Calculations on cubic Sr₃Ni₄Zn₄ [I-43m, cubic] with DFT-r2SCAN yield a stiffness matrix element C11 of 109 GPa, a stiffness matrix element C12 of 47.2 GPa and a stiffness matrix element C44 of 30.1 GPa. With DFT-r2SCAN, we obtain for orthorhombic Hf₂ZnN [Cmcm, orthorhombic] a stiffness matrix element C11 of 309 GPa, a stiffness matrix element C12 of 98.9 GPa, a stiffness matrix element C13 of 84.2 GPa, a stiffness matrix element C22 of 276 GPa, a stiffness matrix element C23 of 71.9 GPa and a stiffness matrix element C33 of 389 GPa. Calculations on monoclinic V₈Ga₃ [C2/m, monoclinic] with DFT-r2SCAN yield a stiffness matrix element C11 of 232 GPa, a stiffness matrix element C12 of 119 GPa, a stiffness matrix element C13 of 86.9 GPa, a stiffness matrix element C22 of 203 GPa, a stiffness matrix element C23 of 103 GPa and a stiffness matrix element C33 of 229 GPa. Calculations on triclinic C₉H₇N₃OS [P-1, triclinic] with r2SCAN+rVV10 yield a stiffness matrix element C24 of 3.1 GPa, a stiffness matrix element C25 of 1.2 GPa, a stiffness matrix element C26 of 2.7 GPa, a stiffness matrix element C34 of 9.0 GPa, a stiffness matrix element C35 of 0.9 GPa and a stiffness matrix element C36 of 0.8 GPa. With r2SCAN+rVV10, we obtain for tetragonal magnesium gallium selenide [I-42m, tetragonal] a stiffness matrix element C11 of 66.7 GPa, a stiffness matrix element C12 of 50.1 GPa, a stiffness matrix element C13 of 28.2 GPa, a stiffness matrix element C33 of 54.9 GPa, a stiffness matrix element C44 of 23.8 GPa and a stiffness matrix element C66 of 46.1 GPa. With DFT-r2SCAN, we obtain for Ti₂CdC MAX phase a stiffness matrix element C11 of 278 GPa, a stiffness matrix element C12 of 77.0 GPa, a stiffness matrix element C13 of 48.9 GPa, a stiffness matrix element C33 of 224 GPa and a stiffness matrix element C44 of 41.4 GPa. Calculations on monoclinic Ca₂Cu₇Al₃ [P2/m, monoclinic] with DFT-r2SCAN yield a stiffness matrix element C46 of 0.4 GPa. With r2SCAN+rVV10, we obtain for BaAg2SiTe3Se [P1] a stiffness matrix element C24 of -5.5 GPa, a stiffness matrix element C25 of 4.6 GPa, a stiffness matrix element C26 of -7.5 GPa, a stiffness matrix element C34 of -5.6 GPa, a stiffness matrix element C35 of 9.5 GPa and a stiffness matrix element C36 of -1.5 GPa. Calculations on rhombohedral InSiTe [R-3m, rhombohedral] with r2SCAN+rVV10 yield a stiffness matrix element C11 of 85.4 GPa, a stiffness matrix element C12 of 23.5 GPa, a stiffness matrix element C13 of 11.0 GPa, a stiffness matrix element C33 of 42.7 GPa, a stiffness matrix element C44 of 13.2 GPa and a stiffness matrix element C14 of -1.2 GPa. Calculations on Sr2WO5 [C2/c] with DFT-r2SCAN yield a stiffness matrix element C46 of -20.5 GPa. With DFT-r2SCAN, we obtain for monoclinic Ag₅F [Cm, monoclinic] a stiffness matrix element C11 of 121 GPa, a stiffness matrix element C12 of 74.2 GPa, a stiffness matrix element C13 of 82.0 GPa, a stiffness matrix element C22 of 138 GPa, a stiffness matrix element C23 of 61.7 GPa and a stiffness matrix element C33 of 120 GPa. Calculations on Sr6CoRu2O12 [C2/m] with r2SCAN+U yield a stiffness matrix element C44 of 64.4 GPa, a stiffness matrix element C55 of 65.4 GPa, a stiffness matrix element C66 of 69.0 GPa, a stiffness matrix element C15 of -0.1 GPa, a stiffness matrix element C25 of -0.5 GPa and a stiffness matrix element C35 of 0.2 GPa.